Ba14Mn14WO31 in F23 by r2SCAN+U (remark: the magnetic order is undecided) → magnetic moment 0.2 μB/atom
BaSn in Cmcm by r²SCAN → magnetic moment 0.0 μB/atom
CrIr₃ intermetallic in Pm3̄m by GGA-PBE → magnetic moment 0.3 μB/atom
Hg₃IBr₅ in P31m by r2SCAN+rVV10 → magnetic moment 0.0 μB/atom
cesium aluminum tin selenide CsAlSnSe₃ in Cmc2₁ by GGA-PBE → magnetic moment 0.0 μB/atom
potassium copper zinc antimonide K₂CuZnSb₂ in P6̄m2 by r2SCAN+rVV10 → magnetic moment 0.0 μB/atom
W5B4 in P-4m2 by r²SCAN → magnetic moment 0.0 μB/atom
manganese dioxide in C2/m by r²SCAN (remark: the magnetic order is undecided) → magnetic moment 0.2 μB/atom
ZrIBr in Pnma by r2SCAN+rVV10 → magnetic moment 0.0 μB/atom
YIr intermetallic in P6₃/mmc by GGA-PBE → magnetic moment 0.0 μB/atom
sodium hydroxide in Pnma by GGA-PBE → magnetic moment 0.0 μB/atom
ScOsGaAl intermetallic in P4/nmm by r²SCAN → magnetic moment 0.0 μB/atom
lithium nickel phosphide Li₂Ni₃P₃ in P4/nmm by r²SCAN → magnetic moment 0.0 μB/atom
V3WMn8Al2Si2 in P4/mmm by GGA-PBEsol → magnetic moment 0.3 μB/atom
TlSr2I5 in I4/mcm by GGA-PBE → magnetic moment 0.0 μB/atom
dicalcium stannide in P6₃/mmc by r²SCAN → magnetic moment 0.0 μB/atom